Simulation summary

Crystal & Space group & Case & Theory & Result \\
\hline
PdAuSn$_8$ & C222 & (0 1 0) surface, 11.5 Å slab & PET-MAD-S 1.6 (machine-learned potential) & surface energy σ 0.41 J m⁻² \\
ZrSeTe & P3m1 & atomically thin sheet, 1 layer thick & r2SCAN+rVV10 & ionization energy 5.03 eV \\
Cu3AgSO & R3m & - & GGA-PBE & crystal density 5.582 g/cm3; average nearest-neighbor distance ⟨d$_{NN}$⟩ 1.973 angstrom; unit cell dimension a 5.919 angstrom; lattice parameter c 10.19 angstrom; average distance from Ag to its 2 nearest neighbors 2.365 angstrom; average distance from Cu to its 2 nearest neighbors 1.997 angstrom \\
Y$_2$CaSe$_4$ & Fd$\bar{3}$m & - & GGA-PBE & hole effective mass (harmonic mean over directions) 0.695 mₑ \\
GaAlNAs & P3m1 & (11-20) surface, 7.0 Å film & LDA & ionization energy 4.97 eV \\
HfNbCN & R3m & - & GGA-PBE & near-Fermi-level density of states (DOS, window half-width ≈ 0.4 eV) 0.312 states/eV per atom \\
VO2 & Pnma & (010) surface, 5.8 Å film & GGA-PBE & average nearest-neighbor distance ⟨d$_{NN}$⟩ 1.781 angstrom; slab thickness between the outermost nuclei 5.013 angstrom; minimum interatomic distance 1.773 angstrom \\
GaAlNP & P3m1 & (11$\bar{2}$0) surface, 7.0 Å slab & LDA & ionization energy 5.41 eV \\